Computed values

## the gas-phase oxidative addition Ir(EtCp) + CH4 → IrH(EtCp)(CH3)
PBE0-D3(BJ)//ωB97X-D3(BJ) results
remark: the same calculation in ωB97M-V missed its lab check on activation energies; DFT didn't confirm the whole path; strong spin-orbit coupling is left out
enthalpy change from the isolated reactants to the transition state of step 2 of 2 on the S = 1 surface at 298 K: -71.6 kJ/mol

## w-AlN, stress-free, single domain
DFT-LDA results
d33: 5.9 pm/V
d31: -2.5 pm/V
d15: -3.1 pm/V
effective piezoelectric coefficient d33,f of a clamped film along c: 4.43 pm/V

## bare Ru(0001), reaction HfCp(OMe)3 → C8H13HfO3* + H* (by C-H scission; HfCp(OMe)3 = (cyclopentadienyl)trimethoxohafnium) at a full inhibitor layer of aniline (bound by aniline → C6H6N* + ½ H2; 1.9 per nm²), less one molecule per cell,, 1.57 nm² cell
r2SCAN+rVV10 results
remark: not checked against measurements
saddle-point energy relative to the isolated reactants: -1.69 eV
energy barrier with respect to the adsorbed state: 0.25 eV
increase in TS energy caused by the inhibitor, relative to the uninhibited surface, each at its best site: 0.79 eV
reaction energy before product desorption, relative to the separated reactants: -2.72 eV

## cubic BAs (F-43m, no. 216), vacant B lattice site, q = -3, without phonon-carrier scattering
PBEsol (partly with r2SCAN force constants) + T-matrix and Boltzmann transport results
remark: the same calculation in r2SCAN missed its lab check on dopants that give free carriers; from a small supercell, whose images affect the defect strongly; a lower structure may have been missed; this charge state may not be the stable one
n_defect for a 10% reduction in κL at 300 K: 3.5e+17 cm^-3
n_defect for a 50% reduction in κL at 300 K: 3.7e+18 cm^-3